Computed values

clean copper (110) surface, RuO4 adsorbed, 1.08 nm² supercell
functional: r2SCAN+rVV10
shortest distance from the molecule's O to the surface's Cu: 1.85 Å
shortest distance from the molecule's Ru to the surface's Cu: 2.67 Å
elongation of the molecule's most stretched Ru-O bond on adsorption: 18 %
net Bader charge of the adsorbed molecule: -2.66 e